Computed values

We ran PET-OMat-S (machine-learned potential) on Ga4NP2As in P3m1 and found that its V/N is 19.2 Å³ per atom.